Simulation summary

According to PBEsol ΔSCF on r2SCAN+rVV10 geometries, a C atom (bonded to 3 H and C; one of 4 alike) of intact adsorbed Hf(OEt)4 on (101)-oriented α-cristobalite SiO2 with a single-silanol surface concentration of 4.9 × 10¹⁴ cm⁻² (coverage 0.61 per nm²) (remark: its lab check passed, but had no case like this; at best metastable, as a reacted form is lower) has a core-level C 1s binding energy (from the vacuum level of the adsorbate-free surface, calibrated to one measured line) of 290.11 eV.
According to transition-state theory on rev-vdW-DF2//r2SCAN+rVV10, the reaction C5H14NSi* + H2 → SiMe3(NMe2) + H* at a full inhibitor layer of (dimethylamino)trimethylsilane (bound by SiMe3(NMe2) → SiC5H14N* + ½ H2; 1.8 per nm²) on clean (111) surface of platinum (1.67 nm² cell, gas at 10 Pa) (remark: r2SCAN+rVV10 missed its lab check on layers' densities and losses; the loss may only thin the layer) has a log10 of the net rate per site in s⁻¹, ignoring competing reactions (150 °C) of 0.1, a log10 of the net rate per site in s⁻¹, ignoring competing reactions (250 °C) of 0.8, a log10 of the net rate per site in s⁻¹, ignoring competing reactions (350 °C) of 1.3 and a log10 of the net rate per site in s⁻¹, ignoring competing reactions (450 °C) of 1.6.